DFT results

According to scalar-relativistic r2SCAN, an isolated pair of neutral Be and V atoms (lowest electronic state found, spin-unrestricted) has a spin-squared expectation value ⟨S²⟩ at 0.3 Å of 0.75, a spin-squared expectation value ⟨S²⟩ at 0.35 Å of 0.75, a spin-squared expectation value ⟨S²⟩ at 0.4 Å of 0.75, a spin-squared expectation value ⟨S²⟩ at 0.45 Å of 0.75, a spin-squared expectation value ⟨S²⟩ at 0.5 Å of 0.75 and a spin-squared expectation value ⟨S²⟩ at 0.6 Å of 0.75.
At the scalar-relativistic r2SCAN level, an isolated pair of neutral Cr and Xe atoms (lowest electronic state found, spin-unrestricted) shows a spin-squared expectation value ⟨S²⟩ at 2.2 Å of 12, a spin-squared expectation value ⟨S²⟩ at 2.4 Å of 12, a spin-squared expectation value ⟨S²⟩ at 2.6 Å of 12, a spin-squared expectation value ⟨S²⟩ at 2.8 Å of 12, a spin-squared expectation value ⟨S²⟩ at 3 Å of 12 and a spin-squared expectation value ⟨S²⟩ at 3.25 Å of 12.
At the scalar-relativistic r2SCAN level, the fluorine–tungsten neutral-atom pair in isolation (lowest-energy state found, separate α and β spatial orbitals) shows a spin-squared expectation value ⟨S²⟩ at 0.5 Å of 0.75, a spin-squared expectation value ⟨S²⟩ at 0.6 Å of 0.75, a spin-squared expectation value ⟨S²⟩ at 0.7 Å of 0.75, a spin-squared expectation value ⟨S²⟩ at 0.8 Å of 0.75, a spin-squared expectation value ⟨S²⟩ at 0.9 Å of 0.76 and a spin-squared expectation value ⟨S²⟩ at 1 Å of 0.76.
According to scalar-relativistic r2SCAN, the arsenic–tellurium neutral-atom pair in isolation (lowest-energy state found, separate α and β spatial orbitals) (remark: the basis may hold a barely bound electron too tightly) has a spin-squared expectation value ⟨S²⟩ at 0.4 Å of 0.75.
According to scalar-relativistic r2SCAN, the potassium–bismuth neutral-atom pair in isolation (lowest-energy state found, separate α and β spatial orbitals) has a spin-squared expectation value ⟨S²⟩ at 2.2 Å of 0.00, a spin-squared expectation value ⟨S²⟩ at 2.4 Å of 2.01, a spin-squared expectation value ⟨S²⟩ at 2.6 Å of 2.01, a spin-squared expectation value ⟨S²⟩ at 2.8 Å of 2.02 and a spin-squared expectation value ⟨S²⟩ at 3 Å of 2.02.
According to scalar-relativistic r2SCAN, an isolated pair of neutral Kr and Ag atoms (lowest electronic state found, spin-unrestricted) has a spin-squared expectation value ⟨S²⟩ at 0.7 Å of 0.75, a spin-squared expectation value ⟨S²⟩ at 0.8 Å of 0.76, a spin-squared expectation value ⟨S²⟩ at 0.9 Å of 0.75, a spin-squared expectation value ⟨S²⟩ at 1 Å of 0.75, a spin-squared expectation value ⟨S²⟩ at 1.1 Å of 0.75 and a spin-squared expectation value ⟨S²⟩ at 1.2 Å of 0.75.
At the scalar-relativistic r2SCAN level, the iron–xenon neutral-atom pair in isolation (lowest-energy state found, separate α and β spatial orbitals) shows a spin-squared expectation value ⟨S²⟩ at 0.3 Å of 0.00, a spin-squared expectation value ⟨S²⟩ at 0.35 Å of 6.01, a spin-squared expectation value ⟨S²⟩ at 0.4 Å of 2.01, a spin-squared expectation value ⟨S²⟩ at 0.45 Å of 0.00, a spin-squared expectation value ⟨S²⟩ at 0.5 Å of 0.00 and a spin-squared expectation value ⟨S²⟩ at 0.6 Å of 0.00.
At the scalar-relativistic r2SCAN level, the palladium–tin neutral-atom pair in isolation (lowest-energy state found, separate α and β spatial orbitals) shows a spin-squared expectation value ⟨S²⟩ at 0.8 Å of 2.01, a spin-squared expectation value ⟨S²⟩ at 0.9 Å of 2.01, a spin-squared expectation value ⟨S²⟩ at 1 Å of 2.01, a spin-squared expectation value ⟨S²⟩ at 1.1 Å of 2.02, a spin-squared expectation value ⟨S²⟩ at 1.2 Å of 2.04 and a spin-squared expectation value ⟨S²⟩ at 1.3 Å of 2.05.
At the scalar-relativistic r2SCAN level, the boron–silver neutral-atom pair in isolation (lowest-energy state found, separate α and β spatial orbitals) shows a spin-squared expectation value ⟨S²⟩ at 1.5 Å of 0.00, a spin-squared expectation value ⟨S²⟩ at 1.6 Å of 0.00 and a spin-squared expectation value ⟨S²⟩ at 1.8 Å of 0.00.
At the scalar-relativistic r2SCAN level, the aluminum–nickel neutral-atom pair in isolation (lowest-energy state found, separate α and β spatial orbitals) shows a spin-squared expectation value ⟨S²⟩ at 1.8 Å of 0.76 and a spin-squared expectation value ⟨S²⟩ at 2 Å of 0.77.
At the scalar-relativistic r2SCAN level, an isolated pair of neutral Ne and Rb atoms (lowest electronic state found, spin-unrestricted) shows a spin-squared expectation value ⟨S²⟩ at 0.2 Å of 3.75, a spin-squared expectation value ⟨S²⟩ at 0.25 Å of 3.75, a spin-squared expectation value ⟨S²⟩ at 0.3 Å of 3.75, a spin-squared expectation value ⟨S²⟩ at 0.35 Å of 0.75, a spin-squared expectation value ⟨S²⟩ at 0.4 Å of 0.75 and a spin-squared expectation value ⟨S²⟩ at 0.45 Å of 0.75.
According to scalar-relativistic r2SCAN, the yttrium–iridium neutral-atom pair in isolation (lowest-energy state found, separate α and β spatial orbitals) has a spin-squared expectation value ⟨S²⟩ at 0.35 Å of 2.32, a spin-squared expectation value ⟨S²⟩ at 0.4 Å of 2.01, a spin-squared expectation value ⟨S²⟩ at 0.45 Å of 2.01, a spin-squared expectation value ⟨S²⟩ at 0.5 Å of 2.01, a spin-squared expectation value ⟨S²⟩ at 0.6 Å of 2.01 and a spin-squared expectation value ⟨S²⟩ at 0.7 Å of 2.00.
At the scalar-relativistic r2SCAN level, the rhenium–mercury neutral-atom pair in isolation (lowest-energy state found, separate α and β spatial orbitals) shows a spin-squared expectation value ⟨S²⟩ at 2.8 Å of 8.79.
At the scalar-relativistic r2SCAN level, the argon–strontium neutral-atom pair in isolation (lowest-energy state found, separate α and β spatial orbitals) shows a spin-squared expectation value ⟨S²⟩ at 1.2 Å of 2.03, a spin-squared expectation value ⟨S²⟩ at 1.3 Å of 0.00, a spin-squared expectation value ⟨S²⟩ at 1.4 Å of 0.00, a spin-squared expectation value ⟨S²⟩ at 1.5 Å of 0.00, a spin-squared expectation value ⟨S²⟩ at 1.6 Å of 0.00 and a spin-squared expectation value ⟨S²⟩ at 1.8 Å of 0.00.
According to scalar-relativistic r2SCAN, an isolated pair of neutral Kr and Pt atoms (lowest electronic state found, spin-unrestricted) has a spin-squared expectation value ⟨S²⟩ at 1.4 Å of 0.00, a spin-squared expectation value ⟨S²⟩ at 1.5 Å of 0.00, a spin-squared expectation value ⟨S²⟩ at 1.6 Å of 0.00, a spin-squared expectation value ⟨S²⟩ at 1.8 Å of 0.00, a spin-squared expectation value ⟨S²⟩ at 2 Å of 0.00 and a spin-squared expectation value ⟨S²⟩ at 2.2 Å of 0.00.
At the scalar-relativistic r2SCAN level, the yttrium–gold neutral-atom pair in isolation (lowest-energy state found, separate α and β spatial orbitals) shows a spin-squared expectation value ⟨S²⟩ at 1.4 Å of 2.01, a spin-squared expectation value ⟨S²⟩ at 1.5 Å of 2.01, a spin-squared expectation value ⟨S²⟩ at 1.6 Å of 2.01, a spin-squared expectation value ⟨S²⟩ at 1.8 Å of 0.66, a spin-squared expectation value ⟨S²⟩ at 2 Å of 0.63 and a spin-squared expectation value ⟨S²⟩ at 2.2 Å of 0.64.
At the scalar-relativistic r2SCAN level, the sodium–silicon neutral-atom pair in isolation (lowest-energy state found, separate α and β spatial orbitals) shows a spin-squared expectation value ⟨S²⟩ at 0.1 Å of 0.75, a spin-squared expectation value ⟨S²⟩ at 0.125 Å of 0.75, a spin-squared expectation value ⟨S²⟩ at 0.15 Å of 0.75, a spin-squared expectation value ⟨S²⟩ at 0.2 Å of 0.75, a spin-squared expectation value ⟨S²⟩ at 0.25 Å of 0.75 and a spin-squared expectation value ⟨S²⟩ at 0.3 Å of 0.75.
At the scalar-relativistic r2SCAN level, an isolated pair of neutral S and Xe atoms (lowest electronic state found, spin-unrestricted) shows a spin-squared expectation value ⟨S²⟩ at 0.25 Å of 2.03, a spin-squared expectation value ⟨S²⟩ at 0.3 Å of 2.87, a spin-squared expectation value ⟨S²⟩ at 0.35 Å of 2.01, a spin-squared expectation value ⟨S²⟩ at 0.4 Å of 2.01, a spin-squared expectation value ⟨S²⟩ at 0.45 Å of 2.01 and a spin-squared expectation value ⟨S²⟩ at 0.5 Å of 2.02.
At the scalar-relativistic r2SCAN level, an isolated pair of neutral Zn and Pb atoms (lowest electronic state found, spin-unrestricted) shows a spin-squared expectation value ⟨S²⟩ at 2.4 Å of 2.02.
According to scalar-relativistic r2SCAN, the iron–nickel neutral-atom pair in isolation (lowest-energy state found, separate α and β spatial orbitals) has a spin-squared expectation value ⟨S²⟩ at 0.25 Å of 2.01, a spin-squared expectation value ⟨S²⟩ at 0.3 Å of 2.48, a spin-squared expectation value ⟨S²⟩ at 0.35 Å of 2.01, a spin-squared expectation value ⟨S²⟩ at 0.4 Å of 2.02, a spin-squared expectation value ⟨S²⟩ at 0.45 Å of 2.01 and a spin-squared expectation value ⟨S²⟩ at 0.5 Å of 2.66.
According to scalar-relativistic r2SCAN, an isolated pair of neutral Si and Ca atoms (lowest electronic state found, spin-unrestricted) has a spin-squared expectation value ⟨S²⟩ at 1 Å of 0.00, a spin-squared expectation value ⟨S²⟩ at 1.1 Å of 0.00, a spin-squared expectation value ⟨S²⟩ at 1.2 Å of 0.00, a spin-squared expectation value ⟨S²⟩ at 1.3 Å of 0.00, a spin-squared expectation value ⟨S²⟩ at 1.4 Å of 0.00 and a spin-squared expectation value ⟨S²⟩ at 1.5 Å of 0.00.
At the scalar-relativistic r2SCAN level, the fluorine–mercury neutral-atom pair in isolation (lowest-energy state found, separate α and β spatial orbitals) shows a spin-squared expectation value ⟨S²⟩ at 0.25 Å of 0.76, a spin-squared expectation value ⟨S²⟩ at 0.3 Å of 0.75, a spin-squared expectation value ⟨S²⟩ at 0.35 Å of 0.76, a spin-squared expectation value ⟨S²⟩ at 0.4 Å of 0.75, a spin-squared expectation value ⟨S²⟩ at 0.45 Å of 0.76 and a spin-squared expectation value ⟨S²⟩ at 0.5 Å of 0.76.
At the scalar-relativistic r2SCAN level, an isolated pair of neutral V and Tl atoms (lowest electronic state found, spin-unrestricted) shows a spin-squared expectation value ⟨S²⟩ at 2.2 Å of 12.01 and a spin-squared expectation value ⟨S²⟩ at 2.4 Å of 12.01.
At the scalar-relativistic r2SCAN level, the cadmium–lanthanum neutral-atom pair in isolation (lowest-energy state found, separate α and β spatial orbitals) shows a spin-squared expectation value ⟨S²⟩ at 0.35 Å of 3.76, a spin-squared expectation value ⟨S²⟩ at 0.4 Å of 0.76, a spin-squared expectation value ⟨S²⟩ at 0.45 Å of 0.76, a spin-squared expectation value ⟨S²⟩ at 0.5 Å of 0.76, a spin-squared expectation value ⟨S²⟩ at 0.6 Å of 1.82 and a spin-squared expectation value ⟨S²⟩ at 0.7 Å of 0.76.